Crystal, System, Functional, Remark, Result
amorphous InGaZnO4 of low density (4.75 g/cm³), "O atom (bonded to 1 In and 2 Zn; 3.49 Å from the defect) at interstitial H (charge -1; as a hydroxyl; nearest metals Ga at 2.4 Å, In at 2.5 Å, In at 2.6 Å, In at 2.8 Å and Ga at 3.0 Å)", r2SCAN, "such values missed their lab check; a learned potential made the glass; it may ionize in a larger cell; metals trap two of the electrons, and in HSE06 such forms are almost never as stable as charge +1", ¹⁷O QCC (C_Q) 5.67 MHz; EFG asymmetry parameter η 0.31
amorphous oxide with a metal composition of In:Ga:Zn = 10:1:1, "O atom (bonded to 3 In; 2.67 Å from the defect) at interstitial H (charge -1; as H on metal; nearest metals In at 1.8 Å, In at 2.0 Å, Ga at 3.2 Å, In at 3.3 Å and Zn at 3.5 Å)", LAK on r2SCAN geometries, such values missed their lab check; a learned potential made the glass; usually not the lowest form at this charge, ¹⁷O QCC (C_Q) 4.12 MHz
amorphous oxide with a metal composition of In:Ga:Zn = 1:1:2, "O atom (bonded to 4 Zn at 1.95 to 2.14 Å), non-defective cell, melt-quench realization 2", r2SCAN, such values missed their lab check; a learned potential made the glass, ¹⁷O QCC (C_Q) 3.24 MHz; EFG asymmetry parameter η 0.48
amorphous oxide with a metal composition of In:Ga:Zn = 1:3:2, "O atom (bonded to 1 In, 2 Ga and 1 Zn; 2.83 Å from the defect) at an O vacancy holding one H (charge -1; as H on metal; the missing O was bonded to 3 Ga and 1 Zn; nearest metals Ga at 2.0 Å, Ga at 2.2 Å, Ga at 2.4 Å, Zn at 2.4 Å and Ga at 3.0 Å)", r2SCAN, "such values missed their lab check; a learned potential made the glass; it may ionize in a larger cell; metals trap two of the electrons, and in HSE06 such forms are almost never as stable as charge +1; includes a lasting rearrangement of the glass", ¹⁷O QCC (C_Q) 1.49 MHz; EFG asymmetry parameter η 0.25
amorphous ternary oxide containing indium and zinc in a mole ratio of 1 to 2, "O atom (bonded to 3 In and 1 Zn; 3.44 Å from the defect) at interstitial H (charge +1; as a hydroxyl; nearest metals Zn at 2.4 Å, Zn at 2.6 Å, Zn at 2.6 Å, In at 2.7 Å and Zn at 2.8 Å)", LAK on r2SCAN geometries, such values missed their lab check; a learned potential made the glass, ¹⁷O QCC (C_Q) 2.17 MHz
amorphous oxide with a metal composition of In:Ga:Zn = 3:2:1, "O atom (bonded to 3 In and 1 Zn; 3.94 Å from the defect) at an O vacancy holding one H (charge +1; as H on metal; the missing O was bonded to 2 In and 2 Ga; nearest metals Ga at 2.1 Å, In at 2.2 Å, In at 2.2 Å, Ga at 2.4 Å and In at 3.5 Å)", HSE06 on r2SCAN geometries, such values missed their lab check; a learned potential made the glass, ¹⁷O QCC (C_Q) 1.37 MHz
amorphous oxide with a metal composition of In:Ga:Zn = 3:1:2, "O atom (bonded to 3 In and 1 Ga; 3.36 Å from the defect) at an O vacancy holding two H (charge 0; as two H on metals; the missing O was bonded to 1 In, 1 Ga and 2 Zn; nearest metals Zn at 1.9 Å, Ga at 1.9 Å, Zn at 2.2 Å, In at 2.8 Å and Ga at 3.4 Å)", HSE06 on r2SCAN geometries, "such values missed their lab check; a learned potential made the glass; the sign means little, as η is near 1", ¹⁷O QCC (C_Q) -2.92 MHz
amorphous In2O3 (a-In2O3), "O atom (bonded to 3 In; 3.67 Å from the defect) at an O vacancy holding one H (charge +1; as H on metal; the missing O was bonded to 4 In; nearest metals In at 2.2 Å, In at 2.2 Å, In at 2.4 Å, In at 2.6 Å and In at 3.6 Å)", LAK on r2SCAN geometries, such values missed their lab check; a learned potential made the glass; includes a lasting rearrangement of the glass, ¹⁷O QCC (C_Q) 4.43 MHz